Calculated properties

Ba3Bi2O5Se [P4/mmm], on the lattice of Ba3In2O5Se by evGW@r2SCAN → calculated bandgap energy 0.70 eV
YZrN₂ [R-3m, No. 166] by GGA-PBEsol (remark: without LO-TO splitting) → highest phonon wavenumber at q = 0 (without LO–TO splitting) 546 cm^-1
Ni₂Cl₅F₃ [Cm, No. 8] by GGA-PBEsol (remark: not the ground state) → volume per atom 21.1 Å³/atom
ordered Sn₀.₁₂₅Ge₀.₆₂₅Si₀.₂₅ [Cmm2, No. 35] by GFN1-xTB (tight binding) → calculated bandgap energy 0.00 eV